Simulation summary

## interstitial O at the (8 -9 1 12)/(3 2 -5 -18) asymmetric grain boundary (64°) of hcp Ru, site no. 151 of 159 in order of increasing energy from a machine-learning potential, 0.8 solutes per nm²
PBEsol results
remark: not checked against measurements
segregation energy from its most stable site in bulk Ru (negative if bound): 0.29 eV